Computed values

With SevenNet-l3i5 (machine-learned potential), we obtain for Ti6CoS2 (P-62m) a bulk modulus K of 140 GPa.
With r²SCAN, we obtain for orthorhombic BaLuCuS2Te (Cmcm, orthorhombic) a cell parameter a of 4.063 angstrom, a b lattice parameter of 14.49 angstrom, a c-axis lattice parameter of 10.86 angstrom, a mass density of 5.895 g/cm^3 and an average nearest-neighbor distance ⟨dNN⟩ of 2.582 angstrom.
With HSE03, we obtain for monoclinic ZrSe3 (P2_1/m, monoclinic) (+1% biaxial strain parallel to (001)) a calculated minimum direct energy gap of 1.310 eV.
With PBEsol, we obtain for orthorhombic Al2TiO5 (Pnnm, orthorhombic) (remark: doubtful) a reciprocal of the direction-averaged inverse hole effective mass of 3.899 mₑ.
Calculations on rhombohedral Mo3W3Si2 (R32, rhombohedral) with PBEsol yield an atomic volume of 14.5 A^3/atom.
With PBEsol, we obtain for CsKNH5 (Cm) (remark: doubtful) a reciprocal of the direction-averaged inverse hole effective mass of 6.284 mₑ.
Calculations on Mo2Cr2C3 (C2/m) (+0.75% uniaxial strain along [010]) with r²SCAN yield a N(E) within ~0.2 eV of EF of 0.663 states/eV per atom, a total energy per atom referenced to zero strain of 0.667 meV per atom and a uniaxial tensile stress (negative in compression) of 2.426 GPa.
Calculations on C2N2Te3 (Pnma) (at 1 GPa) with r2SCAN+rVV10 yield a reciprocal of the direction-averaged inverse hole effective mass of 0.712 mₑ.
With r²SCAN, we obtain for monoclinic BiTeSe3 (P2_1/m, monoclinic) (at 1.5 gigapascals) an atomic volume of 30.4 A^3/atom.
With r²SCAN, we obtain for rhombohedral KGdTe2 (R-3m, rhombohedral) a c44 of 19.84 GPa, a maximum spin magnetic moment on a single atom of 7.030 μB, a Hill-averaged Poisson ratio of 0.239, a speed of sound (longitudinal, polycrystalline) of 3.238 km s⁻¹, a vt (polycrystal) of 1.896 km s⁻¹ and a θD^el of 189.0 K.
With TASK, we obtain for Cs2RbIrO6 (Fm-3m) a calculated bandgap of 0.93 eV.
Calculations on Na2TlAsO4 (I-42m) (on the lattice of Na2TlPO4) with HSE06 yield a calculated bandgap of 4.38 eV.